Calculated properties

tetragonal Mg2AuAlTe4 [I-42m] was studied in PBEsol, where its E_f equals -0.52 eV atom⁻¹.